With LDA on r2SCAN+rVV10 geometries, we obtain for a ferroelectric Pca2_1 HfO2(111) film sandwiched between Ru(0001) electrodes under short-circuit conditions (6 cation planes thick, hcp Ru strained to fit the film, abrupt single-domain model, polarization counted from cubic fluorite, with 1/2 O removed and 1/2 N added for each outermost cation at its top interface, polarized away from the top interface) (remark: not checked against measurements) an Ez in the film (+z along the out-of-plane polarization) of 1.8 MV/cm.
With PBEsol on r2SCAN+rVV10 geometries, we obtain for ferroelectric orthorhombic (Pca2_1) Hf0.5Zr0.5O2(001) sandwiched between short-circuited Si-terminated CoSi2(001) electrodes (8 cation planes thick, ordered alloy, fluorite-type CoSi2 strained to fit the film, abrupt single-domain model, polarization counted from cubic fluorite, with 1/2 H added for each outermost cation at its top interface, polarized away from the top interface) (remark: not checked against measurements; the electrode is strained by up to 5.1%) an Ez in the film (+z along the out-of-plane polarization) of 0.9 MV/cm.
With PBEsol on r2SCAN+rVV10 geometries, we obtain for a shorted capacitor of tetragonal (P42/nmc) HfO2 (100) between Ir(110) electrodes (8 cation planes thick, clamped to the polar phase's lattice, pseudocubic indices, fourfold axis in the plane along the polar phase's long axis, fcc Ir strained to fit the film, abrupt single-domain model) (remark: not checked against measurements) a through-thickness electric field in the film (absolute value) of 0.2 MV/cm.
With TASK on r2SCAN+rVV10 geometries, we obtain for a short-circuited metal-insulator-metal stack (metal: Mo(110), insulator: wurtzite Al0.67Sc0.33N(0001)) (8 cation planes thick, ordered alloy with zigzag chains of the rarer cation, bcc Mo strained to fit the film, abrupt single-domain model, with Nb in place of the metal of the electrode's first plane at its top interface, polarized away from the top interface) (remark: not checked against measurements) an Ez in the film (+z along the out-of-plane polarization) of 4.9 MV/cm.
Calculations on a ferroelectric Pca2_1 Hf0.5Zr0.5O2(001) film sandwiched between W(110) electrodes under short-circuit conditions (8 cation planes thick, ordered alloy, bcc W strained to fit the film, abrupt single-domain model, polarization counted from cubic fluorite, with Mo in place of all the outermost cations and 1 O added for each outermost cation at its top interface, polarized toward the top interface) with LDA on r2SCAN+rVV10 geometries (remark: not checked against measurements) yield an Ez in the film (+z along the out-of-plane polarization) of 3.3 MV/cm.
Calculations on a shorted capacitor of wurtzite Al0.67Sc0.33N (0001) between W(110) electrodes (8 cation planes thick, ordered alloy with zigzag chains of the rarer cation, bcc W strained to fit the film, abrupt single-domain model, with 1/3 N removed for each outermost cation at its top interface, polarized away from the top interface) with r2SCAN+rVV10 (remark: not checked against measurements) yield an Ez in the film (+z along the out-of-plane polarization) of 3.0 MV/cm.
Calculations on (001)-oriented polar orthorhombic Hf0.5Zr0.5O2 (space group Pca2_1) between short-circuited titanium-terminated TiN(111) electrodes (8 cation planes thick, ordered alloy, rock-salt TiN strained to fit the film, single domain, polarization counted from cubic fluorite, with Al in place of all the outermost cations and 1/2 O removed for each outermost cation at its top interface, polarized toward the top interface) with TASK on r2SCAN+rVV10 geometries (remark: not checked against measurements; an interface reacted) yield an Ez in the film (+z along the out-of-plane polarization) of -2.6 MV/cm.
Calculations on a wurtzite Ga0.67Sc0.33N(0001) film sandwiched between Ni-terminated NiAl(001) electrodes under short-circuit conditions (8 cation planes thick, ordered alloy with zigzag chains of the rarer cation, CsCl-type NiAl strained to fit the film, abrupt single-domain model) with PBEsol on r2SCAN+rVV10 geometries (remark: not checked against measurements) yield an Ez in the film (+z along the out-of-plane polarization) of -2.1 MV/cm.
Calculations on (001)-oriented polar orthorhombic HfO2 (space group Pca2_1) between short-circuited titanium-terminated TiN(111) electrodes (8 cation planes thick, rock-salt TiN strained to fit the film, abrupt single-domain model, polarization counted from cubic fluorite, with 1 O added for each outermost cation at its top interface, polarized toward the top interface) with RPBE on r2SCAN+rVV10 geometries (remark: not checked against measurements) yield an Ez in the film (+z along the out-of-plane polarization) of -1.2 MV/cm.
With r2SCAN+rVV10, we obtain for a ferroelectric Pca2_1 Hf0.5Zr0.5O2(001) film sandwiched between Pd(110) electrodes under short-circuit conditions (8 cation planes thick, ordered alloy, fcc Pd strained to fit the film, abrupt single-domain model, polarization counted from cubic fluorite) (remark: not checked against measurements; an electrode reconstructed) an Ez in the film (+z along the out-of-plane polarization) of 2.7 MV/cm.
With LDA on r2SCAN+rVV10 geometries, we obtain for a wurtzite Ga0.67Sc0.33N(0001) film sandwiched between Ta-terminated TaC(111) electrodes under short-circuit conditions (8 cation planes thick, ordered alloy with zigzag chains of the rarer cation, rock-salt TaC strained to fit the film, abrupt single-domain model) (remark: not checked against measurements) an Ez in the film (+z along the out-of-plane polarization) of -4.2 MV/cm.
With PBEsol on r2SCAN+rVV10 geometries, we obtain for a Pca2_1 Hf0.5Zr0.5O2(111) ferroelectric capacitor with Pt(111) electrodes under short-circuit boundary conditions (6 cation planes thick, ordered alloy, fcc Pt strained to fit the film, abrupt single-domain model, polarization counted from cubic fluorite, with Nb in place of all the outermost cations and 1/2 O added for each outermost cation at its top interface, polarized away from the top interface) (remark: not checked against measurements; an electrode reconstructed) an Ez in the film (+z along the out-of-plane polarization) of 2.6 MV/cm.
With r2SCAN+rVV10, we obtain for a short-circuited metal-insulator-metal stack (metal: Pt(111), insulator: wurtzite Al0.67Sc0.33N(0001)) (8 cation planes thick, ordered alloy with zigzag chains of the rarer cation, fcc Pt strained to fit the film, abrupt single-domain model, with Mo in place of the metal of the electrode's first plane at its top interface, polarized away from the top interface) (remark: not checked against measurements; an electrode reconstructed) an Ez in the film (+z along the out-of-plane polarization) of 8.5 MV/cm.
With RPBE on r2SCAN+rVV10 geometries, we obtain for wurtzite Al0.67Sc0.33N(0001) sandwiched between short-circuited Co(0001) electrodes (8 cation planes thick, ordered alloy with zigzag chains of the rarer cation, hcp Co strained to fit the film, abrupt single-domain model) (remark: not checked against measurements; an electrode reconstructed) an Ez in the film (+z along the out-of-plane polarization) of 0.5 MV/cm.
Calculations on (001)-oriented polar orthorhombic Hf0.5Zr0.5O2 (space group Pca2_1) between short-circuited oxygen-terminated RuO2(100) electrodes (10 cation planes thick, ordered alloy, rutile RuO2 strained to fit the film, abrupt single-domain model, polarization counted from cubic fluorite) with r2SCAN+rVV10 (remark: not checked against measurements; sensitive to spin) yield an Ez in the film (+z along the out-of-plane polarization) of -7.2 MV/cm.
With PBEsol on r2SCAN+rVV10 geometries, we obtain for a ferroelectric Pca2_1 ZrO2(111) film sandwiched between Ru(0001) electrodes under short-circuit conditions (6 cation planes thick, hcp Ru strained to fit the film, abrupt single-domain model, polarization counted from cubic fluorite, with 1/2 O removed for each outermost cation at its top interface, polarized away from the top interface) (remark: not checked against measurements) an Ez in the film (+z along the out-of-plane polarization) of 2.4 MV/cm.
With r2SCAN+rVV10, we obtain for a shorted capacitor of polar (Pca21) ZrO2 (001) between Rh(111) electrodes (8 cation planes thick, fcc Rh strained to fit the film, abrupt single-domain model, polarization counted from cubic fluorite) (remark: not checked against measurements) an Ez in the film (+z along the out-of-plane polarization) of 3.8 MV/cm.
Calculations on a ferroelectric Pca2_1 ZrO2(111) film sandwiched between Re(0001) electrodes under short-circuit conditions (6 cation planes thick, hcp Re strained to fit the film, abrupt single-domain model, polarization counted from cubic fluorite) with r2SCAN+rVV10 (remark: not checked against measurements) yield an Ez in the film (+z along the out-of-plane polarization) of -1.5 MV/cm.
Calculations on a ferroelectric Pca2_1 Hf0.5Zr0.5O2(111) film sandwiched between Ru(0001) electrodes under short-circuit conditions (6 cation planes thick, ordered alloy, hcp Ru strained to fit the film, abrupt single-domain model, polarization counted from cubic fluorite, with Sc in place of all the outermost cations and 1/2 O removed for each outermost cation at its top interface, polarized away from the top interface) with TASK on r2SCAN+rVV10 geometries (remark: not checked against measurements) yield an Ez in the film (+z along the out-of-plane polarization) of -1.3 MV/cm.